Calculated properties

With r2SCAN+U, we obtain for the cobalt iron osmium oxide Co$_2$FeOsO$_6$ in R3 a crystallographic density D$_x$ of 7.29 g/cc and a formation energy with respect to competing phases of 21 meV/atom.

Calculations on the strontium magnesium zinc phosphide Sr$_2$Mg$_3$ZnP$_4$ in P3m1 with LAK yield a crystallographic density D$_x$ of 3.19 g/cc and a formation energy with respect to competing phases of 1 meV/atom.

With DFT (r2SCAN), we obtain for the nickel beryllium silicide NiBeSi in Cmce a crystallographic density D$_x$ of 4.73 g/cc, a formation energy with respect to competing phases of 133 meV/atom, a cohesive energy of the solid of 4.64 eV/atom and an electronic density of states at the Fermi level N(E$_F$) of 0.13 per eV per atom.

With r2SCAN+U, we obtain for the calcium chromium oxide CaCr$_2$O$_4$ in Pmma a crystallographic density D$_x$ of 4.23 g/cc. In the lab, CaCr2O4 (phase not stated) shows a density of 4.8 g/cm³ (pycnometry).

Calculations on the barium magnesium oxide Ba$_2$Mg$_3$O$_5$ in Pmmm with DFT (r2SCAN) yield a crystallographic density D$_x$ of 5.07 g/cc, a formation energy with respect to competing phases of 45 meV/atom and a cohesive energy of the solid of 5.18 eV/atom.

Calculations on the Tc-Ag-Zn compound Tc$_2$Ag$_2$Zn in P-3m1 (NSP calculation) with DFT (r2SCAN) yield a crystallographic density D$_x$ of 10.35 g/cc, a cohesive energy of the solid of 3.94 eV/atom and an electronic density of states at the Fermi level N(E$_F$) of 0.452 per eV per atom.

With DFT (r2SCAN), we obtain for the gallium niobium nitride GaNb$_3$N$_6$ in Pna2$_1$ a crystallographic density D$_x$ of 6.07 g/cc, a formation energy with respect to competing phases of 107 meV/atom and a cohesive energy of the solid of 5.97 eV/atom.

Calculations on the La-V-Al compound LaVAl$_2$ in P6$_3$/mmc with DFT (r2SCAN) yield a crystallographic density D$_x$ of 4.81 g/cc, a formation energy with respect to competing phases of 81 meV/atom, a cohesive energy of the solid of 4.31 eV/atom and an electronic density of states at the Fermi level N(E$_F$) of 0.66 per eV per atom.

Calculations on the indium tin sulfide In$_2$Sn$_2$S$_5$ in Pmc2$_1$ with r2SCAN+rVV10 yield a crystallographic density D$_x$ of 4.89 g/cc, a formation energy with respect to competing phases of 9 meV/atom and a cohesive energy of the solid of 3.72 eV/atom.

With DFT (r2SCAN), we obtain for the yttrium oxide Y$_3$O$_4$ in Pnma a crystallographic density D$_x$ of 5.84 g/cc, a formation energy with respect to competing phases of 105 meV/atom and a cohesive energy of the solid of 6.97 eV/atom.

Calculations on Ge1 O7 Sb2 in C2/c with r2SCAN+rVV10 yield a crystallographic density D$_x$ of 6.61 g/cc, a formation energy with respect to competing phases of 27 meV/atom and a cohesive energy of the solid of 4.55 eV/atom.

Calculations on the calcium gadolinium oxide Ca$_2$Gd$_2$O$_5$ in C2/m with DFT (r2SCAN) yield a crystallographic density D$_x$ of 6.00 g/cc, a formation energy with respect to competing phases of 62 meV/atom and a cohesive energy of the solid of 6.37 eV/atom.

With DFT (r2SCAN), we obtain for the scandium technetium oxide ScTcO$_4$ in I4$_1$md a crystallographic density D$_x$ of 5.01 g/cc, a formation energy with respect to competing phases of 26 meV/atom and a cohesive energy of the solid of 6.10 eV/atom.

Calculations on Cu1 S4 Sb1 Ti1 in Pnma with r2SCAN+rVV10 yield a crystallographic density D$_x$ of 4.21 g/cc, a formation energy with respect to competing phases of 4 meV/atom and a cohesive energy of the solid of 4.30 eV/atom.

With r2SCAN+rVV10, we obtain for InSbTe3 in P21/m a crystallographic density D$_x$ of 6.39 g/cc, a cohesive energy of the solid of 2.85 eV/atom and an electronic density of states at the Fermi level N(E$_F$) of 0.042 per eV per atom.

With r2SCAN+rVV10, we obtain for Mn4Fe3Sb3 in R3m a crystallographic density D$_x$ of 7.20 g/cc, a formation energy with respect to competing phases of 52 meV/atom, a cohesive energy of the solid of 3.80 eV/atom and an electronic density of states at the Fermi level N(E$_F$) of 0.51 per eV per atom.

Calculations on As2 Se1 Y2 Zn1 in R-3m with r2SCAN+rVV10 yield a crystallographic density D$_x$ of 5.37 g/cc, a formation energy with respect to competing phases of 97 meV/atom and a cohesive energy of the solid of 4.60 eV/atom.

With r2SCAN+rVV10, we obtain for beta-AuSe (NSP calculation) a crystallographic density D$_x$ of 9.78 g/cc, a cohesive energy of the solid of 3.35 eV/atom and an electronic density of states at the Fermi level N(E$_F$) of 0.041 per eV per atom.

Calculations on the strontium gold oxide Sr$_3$Au$_2$O$_4$ in Pmmn with DFT (r2SCAN) yield a crystallographic density D$_x$ of 7.37 g/cc and a cohesive energy of the solid of 4.51 eV/atom.

Calculations on the zirconium oxide Zr$_3$O$_7$ in Pmmn with r2SCAN+rVV10 yield a crystallographic density D$_x$ of 5.44 g/cc, a formation energy with respect to competing phases of 47 meV/atom and a cohesive energy of the solid of 7.17 eV/atom.

Calculations on the barium cobalt sulfide Ba$_4$CoS$_5$ in Pnma with DFT (r2SCAN) yield a crystallographic density D$_x$ of 4.37 g/cc, a formation energy with respect to competing phases of 54 meV/atom and a cohesive energy of the solid of 4.75 eV/atom.

With r2SCAN+rVV10, we obtain for Ag2 Cu1 O4 Sb1 in P1 a crystallographic density D$_x$ of 7.28 g/cc, a formation energy with respect to competing phases of 37 meV/atom, a cohesive energy of the solid of 3.99 eV/atom and an electronic density of states at the Fermi level N(E$_F$) of 0.17 per eV per atom.

With r2SCAN+U, we obtain for Y2Mn2O5 in C2/m a crystallographic density D$_x$ of 4.67 g/cc and a formation energy with respect to competing phases of 80 meV/atom.

Calculations on the barium beryllium oxide Ba$_2$BeO$_3$ in P-1 with DFT (r2SCAN) yield a crystallographic density D$_x$ of 5.90 g/cc and a cohesive energy of the solid of 5.57 eV/atom.